Calculated properties

[r2SCAN+rVV10] Ni3C (P6322) (remark: doubtful: it includes the strain energy of another functional's geometry): formation energy from the elements = 0.06 eV per atom; vs measured: Ni3C (R-3c): formation enthalpy = 9.2 kcal/mol (298 K)
[PBEsol+SOC] M-YTaO₄, lithium on the tantalum site, site fraction 1/8: total spin moment per cell = 3.998 Bohr magnetons, largest on-site spin moment = 0.643 Bohr magnetons, magnitude of the largest atomic orbital magnetic moment = 0.006 Bohr magnetons